Calculated properties

Compound, Symmetry, Theory, Remark, ω_max(Γ) [cm⁻¹]
Al2Ga2PtZn, R3m, SevenNet-l3i5 (machine-learned potential), without LO-TO splitting, 263